MgCd2Te3 (Cc), temperature: 300, mass of: Mg, mass: 112.4 by Boltzmann equation in the hybrid HSE06, with Mg's mass set to 112.4 → orientationally averaged κph at T = 300 K from the BTE with HSE06 force constants and an artificial mass for one element 5.83 W/m-K, largest principal value of the HSE06 BTE lattice thermal conductivity tensor at 300 K after mass substitution on one element 6.17 W/m-K, lowest directional κL at 300 K from the HSE06 phonon Boltzmann transport equation with one element's mass modified 5.64 W/m-K, κL,max/κL,min at 300 K (HSE06 phonon BTE, mass of one element altered) 1.09, average isotopically pure lattice thermal conductivity at 300 K (BTE, HSE06, atomic mass of one element changed) 5.92 W/m-K, phonon ⟨Γ/ω⟩ at 300 K (HSE06, BTE, modified mass for one element) 1.80 %
Au3SnP7 (P21/m), temperature: 300, mass of: P, mass: 137.0 by Boltzmann equation in the hybrid HSE06, with P's mass set to 137 (remark: k-mesh untested) → orientationally averaged κph at T = 300 K from the BTE with HSE06 force constants and an artificial mass for one element 1.69 W/m-K, largest principal value of the HSE06 BTE lattice thermal conductivity tensor at 300 K after mass substitution on one element 2.07 W/m-K, lowest directional κL at 300 K from the HSE06 phonon Boltzmann transport equation with one element's mass modified 1.48 W/m-K, κL,max/κL,min at 300 K (HSE06 phonon BTE, mass of one element altered) 1.39, average isotopically pure lattice thermal conductivity at 300 K (BTE, HSE06, atomic mass of one element changed) 1.69 W/m-K, a-axis lattice thermal conductivity at 300 K (BTE, HSE06, atomic mass of one element modified) 1.66 W/m-K